tetragonal AgCuZnSiTe<sub>4</sub> (space group I-4) by hybrid DFT (HSE06) => volume 28.4 Å³ per atom
orthorhombic In<sub>3</sub>Sb<sub>2</sub>Te (space group Immm) by r²SCAN+rVV10 => volume 28.2 Å³ per atom